First-principles data

[PET-OMAD-S (machine-learned potential)] Ba2SbCl (R-3m): K0 = 23 GPa